Computed values

Crystal  Symmetry  Case  Functional  Remark  Result
anatase TiO2 with 1 Mg for Ti and 1 O vacancy in 8 formula units  -  lowest arrangement found, stress-free, space group Cm, the ideal anatase cell's axes a ≤ b  r²SCAN+rVV10  not checked against measurements; the anatase cell is probably only metastable; an anion lies between two sites, so this means little; includes local shifts around the defects  average a-axis polar displacement of titanium atoms 0.000 Å; average Ti polar off-centering along b 0.019 Å; mean Ti polar displacement ⟨u_c⟩ 0.003 Å
wurtzite AlN  -  In_Al, charge q = 0, n_def = 1×10²⁰ cm⁻³  HSE06 (partly with r²SCAN force constants) + T-matrix and Boltzmann transport  the same calculation in r2SCAN missed its lab check  average phonon-defect relaxation rate 1/τ at 2 THz, force-constant change only 0.071 ns⁻¹; average phonon-defect relaxation rate 1/τ at 3 THz, force-constant change only 0.45 ns⁻¹; average phonon-defect relaxation rate 1/τ at 4 THz, force-constant change only 2.0 ns⁻¹; average phonon-defect relaxation rate 1/τ at 6 THz, force-constant change only 34 ns⁻¹; average phonon-defect relaxation rate 1/τ at 8 THz, force-constant change only 57 ns⁻¹; average phonon-defect relaxation rate 1/τ at 12 THz, force-constant change only 19 ns⁻¹
H-covered GaP(001)-2×2  -  reaction InCH3(g) + H* → InH(CH3)* (insertion in a surface bond) at a surface P atom, one H on each dimer, 1.18 nm² cell  RPBE//r²SCAN+rVV10  not checked against measurements  adsorption energy before reaction, E(adsorbed) − E(separated) 0.16 eV; energy of reaction, from isolated reactants to product -0.49 eV
C  P6₃/mmc, no. 194  (10-10) cleavage, graphite-type, cut splitting one plane of atoms between the two sides  r²SCAN+rVV10  r2SCAN probably overstates the clean faces' magnetism; this cut was chosen for its relaxed work, and a flat one may break fewer bonds  largest magnetic moment on any atom after rigid separation by 3.6 Å 0.78 μB; maximum local magnetic moment at large rigid separation 0.78 μB